Calculated properties

When an YHfSb(100) slab in P4/nmm, No. 129 (8.5 Å film) is calculated with HSE12s (remark: doubtful: it includes the strain energy of another functional's geometry), the surface energy per unit area is 1.43 J/m2.
When a Hg_Al center in PtPdAl in Pnma, No. 62 (1 in 8) is calculated with SG4, the density of states N(E) averaged over approximately EF ± 0.4 eV is 0.360 states/eV per atom.
We ran hybrid DFT (HSE06) on ordered Sc2Te1.75Se1.25 in P1, No. 1 and found that its calculated band gap Eg is 0.93 eV.
When an O_F center (site 5 of 5) in AgSeF5 in Cc, No. 9 (1 in 20) is calculated with DFT (PBEsol) (remark: doubtful), the net spin magnetisation per cell is 0.334 Bohr magnetons and the maximum atom-resolved spin moment is 0.145 Bohr magnetons.
When URe3O12 in Im-3m, No. 229 is calculated with hybrid DFT (HSE06), the density of states N(E) averaged over approximately EF ± 0.4 eV is 0.294 states/eV per atom.
When Ga4Al5InP4Sb6 in Cm, No. 8 is calculated with DFT (PBEsol), the volume is 25.7 Å^3/atom.
When a CaCuO2(001) slab in Cmcm, No. 63 (5.7 Å film) is calculated with DFT (r2SCAN), the density of states N(E) averaged over approximately EF ± 0.2 eV is 0.827 states/eV per atom.
When a Ba6O5F(010) slab in C2/m, No. 12 (11.6 Å film) is calculated with DFT (r2SCAN), the density of states N(E) averaged over approximately EF ± 0.2 eV is 0.290 states/eV per atom.
We ran DFT (PBEsol) on a MgCd2Zn2Se5(11-20) slab in R3m, No. 160 (6.2 Å film) and found that its calculated band gap Eg is 1.79 eV.
When a Mn_Cr center (site 1 of 2) in CaCr2HfO6 in R3, No. 146 (1 in 8) is calculated with DFT (PBEsol), the ΔE_sub is 1.04 eV.
We ran MACE-MPA-0 (machine-learned potential) on ZrSnTe4 in Imma, No. 74 and found that its polycrystalline shear modulus in the Voigt-Reuss-Hill approximation is 6.64 GPa, its Hill-averaged Young's modulus is 17.53 GPa, its Poisson's ratio (Voigt–Reuss–Hill average) is 0.320, its longitudinal sound velocity vl (polycrystalline) is 2.092 km/s, its polycrystalline shear wave velocity is 1.077 km/s and its elastic-constant Debye temperature TD is 110.0 K.
When an I_Cl center in Ba2NCl in R-3m, No. 166 (1 in 7) is calculated with DD-PBE0, the calculated widest gap in the density of states around EF is 2.417 eV and the calculated gap between the highest occupied and lowest unoccupied levels is 2.417 eV.
When a Zn_In center in La6In2CO in Fm-3m, No. 225 (1 in 8) is calculated with DFT (r2SCAN), the density of states N(E) averaged over approximately EF ± 0.4 eV is 0.561 states/eV per atom.
When a Ga_Zr^× center (6-fold site) in Zr4GaC3 in P63/mmc, No. 194 (48-atom cell) is calculated with DFT (r2SCAN), the mean radial displacement of the defect's first coordination shell (positive outward) is 0.024 Å and the greatest distance moved by any host atom is 0.072 Å.
When a Cd_Al center in C11b Cr2Al (1 in 9) is calculated with DFT (PBEsol), the ΔE_sub is 1.89 eV.
When an In_Al center (site 1 of 3) in Pd4NiAl5 in P4/mmm, No. 123 (1 in 20) is calculated with DFT (PBEsol), the ΔE_sub is 1.03 eV.